Simulation summary

Q: What does r²SCAN+rVV10 give for monoclinic La6SnSb5 (#12)?
A: The Drude plasma frequency is 2.40 eV, the root-mean-square Fermi velocity is 3.73 ×10⁵ m/s, the resistivity–mean free path product (ρλ) is 34.6 ×10⁻¹⁶ Ω m², the minimum plasma frequency is 2.32 eV, the ħω_p (max) is 2.49 eV and the resistivity scaling figure of merit ρλ for the best axis is 31.7 ×10⁻¹⁶ Ω m².